First-principles data

When the transition state for the gas-phase protolysis reaction BBr2I + HI → BBrI2 + HBr (singlet PES) is calculated with ωB97X-D3(BJ), the r(H–Br) for the bond being formed is 1.71 Å and the Mayer bond order of the forming H-Br bond is 0.44.

When the entrance-channel complex of the gas-phase W(NH2)3Br2 + NH3 → W(NH2)4Br + HBr protolysis (S = 1/2) is calculated with ωB97X-D3(BJ), the hydrogen–bromine distance for the bond that the reaction forms is 2.76 Å and the Mayer bond order of the H–Br bond formed in the reaction is 0.00.

We ran ωB97X-D3(BJ) on the entrance-channel complex of the gas-phase Sc(OH)2Br + H2O → Sc(OH)3 + HBr protolysis (2S+1 = 1) and found that its hydrogen–bromine distance for the bond that the reaction forms is 2.80 Å and its Mayer bond order of the H–Br bond formed in the reaction is 0.04.